Simulation summary

a-SiO2 terminated by OH at an areal density of 4.1 nm⁻², band of the Si-O stretch of OH bonded to Mo and Si (mixed with the Si-O stretch of OH bonded to Si; one mode per cell) at the reacting site before the step O-H* + O-MoOCl3* → (O)2MoOCl2* + HCl (earlier: MoOCl4 binds at O-H and loses Cl as HCl), cell covering 1.5 square nanometres / DFT (PBEsol) (remark: not checked against measurements; one small patch, and a learned potential made the glass) / IR band intensity per simulation cell (electric field along the surface normal): 30 km/mol